Task: estimate the RPBE//r²SCAN+rVV10 result for the etch step (*O)3Si(OH) + HF(g) + NH3(g) → (*O)2SiF(OH) + *OH + NH3(g) (HF breaking the Si-O back bond, with NH3 as the proton's relay) on α-quartz SiO2 (10-10) slab, vicinal silanol coverage 7.6 nm⁻² (lateral cell size: 1.31 nm²) (remark: not checked against measurements; a proton is already shared or passed in the adsorbed state).
Answer: ΔE_ads of the co-adsorbed reactant pair (negative if favorable) -0.96 eV

Q: What does ωB97M-V//r²SCAN+rVV10 with a CCSD(T) cluster correction give for the etch step (*Ge)2(*GeH)Ge(SH) + H2O(g) + H2O(g) → (*Ge)2(*GeH)Ge(OH) + H2O(g) + H2S(g) (H2O replacing SH, with a second H2O as the proton's relay) on half-SH, half-H terminated Ge(100)-(2×1) surface (one of each per dimer, every SH on the same side of the row) (at the site Ge, initially S at 2.26 Å and Ge at 2.45, 2.46, 2.50 Å, surface cell of 1.28 nm²) (remark: not checked against measurements)?
A: The pre-reaction coadsorption energy of both molecules, negative when bound is -0.98 eV, the ΔE_rxn (separated reactants → separated products) is 0.49 eV, the reaction energy from the separated reactants to the adsorbed products, before desorption is 0.35 eV and the desorption energy of the two gaseous products together is 0.14 eV.

Q: What does RPBE//r²SCAN+rVV10 give for the etch step (*N)2(*NH)SiF + HF(g) + H2O(g) → (*N)(*NH)SiF2 + *NH + H2O(g) (HF breaking the Si-N back bond (to *N), with H2O as the proton's relay) on β-Si3N4(0001) with 6.0 F and 6.0 NH per nm² (1.50 nm² cell) (remark: not checked against measurements)?
A: The ΔE_ads of the co-adsorbed reactant pair (negative if favorable) is -0.33 eV, the ΔE (separated reactants → separated products) is 0.80 eV, the reaction energy ΔE at the most favourable site found (isolated reactants to isolated products) is 0.08 eV and the reaction energy from separated reactants to adsorbed products is 0.75 eV.

Task: estimate the rev-vdW-DF2//r²SCAN+rVV10 result for the etch step *GaF + *NH + HF(g) + HF(g) → *GaF-F + *NH-H + HF(g) (HF splitting its H-F bond over GaF and NH, with a second HF as the proton's relay) on (10-10) face of GaN with one F adsorbed on each topmost Ga site and one H on each topmost N site (lateral cell size: 0.99 nm²) (remark: not checked against measurements).
Answer: ΔE_ads of the co-adsorbed reactant pair (negative if favorable) -1.01 eV, ΔE (separated reactants → separated products) 1.35 eV, reaction energy ΔE at the most favourable site found (isolated reactants to isolated products) 0.89 eV and reaction energy from separated reactants to adsorbed products 0.89 eV